Formula, Theory, "W-L bond length in the reactant (L = leaving ligand, bound through Br) [Å]", Total WMBO to the leaving ligand, "Relaxed force constant of the cleaved bond, before cleavage [N/m]", Bader charge of the leaving ligand in the reactant [e], non-ZPE-corrected dissociation energy to fragments in their unrelaxed geometries [kJ/mol]
gas-phase reaction WCl5Br → WCl5 + Br, PBE0-D3(BJ), 2.439, 0.98, 184, -0.36, 271